Simulation summary

GeAsN3 (P21), (20-1) surface by r²SCAN → ionization energy 5.2 eV
(001) tetragonal Ag2CdO4 surface (I41/amd) by r²SCAN → ionization energy 6.7 eV
(510) orthorhombic Mg5Se4S surface (Cmc21) by r²SCAN → ionization energy 6.4 eV
In2BiAs (I-42d), (110) surface by r2SCAN+rVV10 → ionization energy 4.7 eV
(0001) hexagonal Ga2BP3O12 surface (P63/m) by r²SCAN → ionization energy 7.0 eV
(010) monoclinic SrMo2O4(AsO4)2 surface (P21/c) by r2SCAN+rVV10 → ionization energy 8.0 eV
MgZr2O5 (Cmcm), (110) surface by r²SCAN → ionization energy 6.8 eV
(110) orthorhombic Ca2GaSbN4 surface (Pmn21) by r²SCAN → ionization energy 4.0 eV